DFT results

At the HSE06 level, CuZnGaS3 (I2_12_12_1) shows a calculated energy gap of 2.31 eV.
At the r²SCANh level, ZnCoO2 (Pna2_1) shows a calculated energy gap of 1.49 eV.
At the r²SCAN+rVV10 level, WAsO4 (P21) shows a calculated energy gap of 0.00 eV.
According to G0W0 with spin-orbit coupling, MgGeSb2 (I-42d) has a calculated energy gap of 0.94 eV.